Simulation summary

formula & symmetry & case & method & remark & result \\
\hline
KHCl2 & I4/mcm & - & rev-vdW-DF2 & doubtful & hole mass (harmonic mean over directions) 1.348 m_e \\
MoW3Se7Te & P3m1 & - & r2SCAN+D3(BJ) & - & hole mass (harmonic mean over directions) 1.249 m_e \\
triclinic C10H4Cl5NO2S & P-1, No. 2 & under uniaxial strain of -1% in the [001] direction & r2SCAN+D3(BJ) & doubtful & hole mass (harmonic mean over directions) 3.482 m_e \\
C18H12P4 & P-1 & - & HLE17 & - & hole mass (harmonic mean over directions) 2.772 m_e \\
monoclinic C8H32B6CrO2 & P21/c, No. 14 & pressure: 3 GPa & r2SCAN+rVV10 & not the ground state; doubtful: the run may have ended in a false, metastable or unconverged electronic or spin state & hole mass (harmonic mean over directions) 8.776 m_e; largest spin moment on one atom 1.599 μB \\
orthorhombic CdHgZn3Se5 & Imm2, No. 44 & +1% biaxial strain parallel to (001) & DFT (PBEsol) & - & hole mass (harmonic mean over directions) 0.121 m_e; energy relative to the unstrained cell 0.811 meV/atom; mean in-plane stress, positive in tension 0.585 GPa \\
monoclinic Ag3LaGa2O6 & C2/m, No. 12 & under uniaxial strain of +1% in the [100] direction & HSE06 hybrid DFT & doubtful & hole mass (harmonic mean over directions) 1.264 m_e \\
trigonal Hf2SnS2Se4 & P3m1, No. 156 & pressure: 1 GPa & rev-vdW-DF2 & doubtful: the gap is so narrow that the bands may be inverted & hole mass (harmonic mean over directions) 0.266 m_e \\
rhombohedral Y6WS12 & R-3, No. 148 & -2.4% biaxial strain in (0001), no Poisson relaxation & DFT (PBEsol) & - & hole mass (harmonic mean over directions) 0.588 m_e; energy relative to the unstrained cell 15.77 meV/atom; mean in-plane stress, positive in tension -4.700 GPa \\
orthorhombic Rb2PbTe2 & Ibam, No. 72 & - & TPSS & - & hole mass (harmonic mean over directions) 1.734 m_e \\
tetragonal LiZnCdGaSe4 & I-4, No. 82 & +2.25% biaxial strain parallel to (110) & DFT (PBEsol) & - & hole mass (harmonic mean over directions) 0.315 m_e; energy relative to the unstrained cell 5.917 meV/atom; mean in-plane stress, positive in tension 1.764 GPa \\
O3-type NaCoO2 & - & under uniaxial strain of +1% in the [1-100] direction & WC & doubtful & hole mass (harmonic mean over directions) 4.517 m_e \\
orthorhombic Ga4Al3P4As3 & Imm2, No. 44 & - & DFT-LDA & - & hole mass (harmonic mean over directions) 0.239 m_e \\
tetragonal KAuH3 & I4/mmm, No. 139 & - & MS1 & - & hole mass (harmonic mean over directions) 0.323 m_e \\
rhombohedral HgGa4As4Se & R3m, No. 160 & - & r2SCAN-L & - & hole mass (harmonic mean over directions) 0.074 m_e \\
Ga2Al4Sb5As & Cm & - & r2SCAN+D3(BJ) & - & hole mass (harmonic mean over directions) 0.166 m_e \\
SrSiCl6 & Fm-3m & - & TASK & doubtful & hole mass (harmonic mean over directions) 2.507 m_e \\
triclinic C4H12F4O2Se2Sn2 & P-1, No. 2 & - & PBEsol+D3(BJ) & - & hole mass (harmonic mean over directions) 2.364 m_e \\
tetragonal CaAl2S4 & I422, No. 97 & - & HSE06 hybrid DFT & doubtful & hole mass (harmonic mean over directions) 1.041 m_e \\
tetragonal CsRbH2Cl4 & I422, No. 97 & pressure: 1 GPa & HSE06 hybrid DFT & doubtful & hole mass (harmonic mean over directions) 1.474 m_e \\
tetragonal Rb2SnBr2I2 & I4/mmm, No. 139 & keeping the Rb2GeBr2I2 lattice & LAK & - & hole mass (harmonic mean over directions) 0.114 m_e \\
rhombohedral ordered Mg0.8Zn0.2S & R3m, No. 160 & - & AK13 & - & hole mass (harmonic mean over directions) 0.853 m_e \\
trigonal ZrSn3S8 & P3m1, No. 156 & - & rev-vdW-DF2 & - & hole mass (harmonic mean over directions) 1.104 m_e \\
Mg2AsN3 & Cmc21 & - & AM05 & - & hole mass (harmonic mean over directions) 1.259 m_e \\